Crystal & Space group & Case & Theory & N↑ − N↓ in the atom's Voronoi cell [electrons] \\
\hline
4H-SiC & P6$_{3}$mc, No. 186 & (Ga$_{\mathrm{Si}}$ + Ga$_{\mathrm{Si}}$) complex, 4H polytype, charge -1, spin 1/2, on the hexagonal site of Si and the hexagonal site of Si, about Cs symmetry, nucleus: Si with 4 C at 1.82 to 1.90 Å, 1.82 Å from the atom with the most spin & PBEsol on HSE06 geometries & 0.005 \\